Formula	Symmetry	Case	Method	Remark	Work function Φ [eV]
rhombohedral Po	-	(11-20) slab, 11.9 Å film	DFT-HSE06	doubtful	4.55
La2Au4Ag3	Fmmm	(001) slab, 21.7 Å film	BEEF-vdW	-	3.96
HfTi2C2	R-3m	(11-20) slab, 6.3 Å film	SOGGA	-	3.26
Ir3Co4Pt	P4mm	(110) slab, 5.6 Å film	DFT-HSE06	-	4.94
AuIn8	I4/mmm	(110) slab, 13.9 Å film	HISS	-	4.26
V2MoSe6	C2/m	2D sheet, 2 layers	HISS	-	5.41
CrB-type YGe	Cmcm	(110) surface, 7.9 Å film	DFT-r2SCAN	-	2.32
Ir2Si	Pnma	(001) slab, 15.3 Å film	r2SCAN+SOC	-	5.07
α-MoB	-	(100) slab, 6.2 Å film	r2SCAN+SOC	-	4.33
Co3Ni2Ag	P-6m2	(11-20) slab, 7.6 Å film	DFT-HSE06	doubtful: the cells may be in different spin or electronic states, so their differences needn't come from the stated change	4.11
Mg5Rh6Cu	Immm	(001) slab, 13.0 Å film	DFT-HSE06	-	4.27
Ru3GeSi2	P4/mmm	(110) slab, 8.3 Å film	DFT-HSE06	-	4.86
Zr3RuZn2	P-3m1	(10-10) surface, 8.0 Å film	r2SCAN+SOC	-	3.79
Sc2N	I4_1/amd	(001) slab, 7.1 Å film	DFT-r2SCAN	-	2.85
Pd5Se	C2/m	(100) slab, 15.4 Å film	OFR2	-	4.97
Ti4C	R-3m	(10-11) surface, 10.3 Å film	DFT-HSE06	-	3.08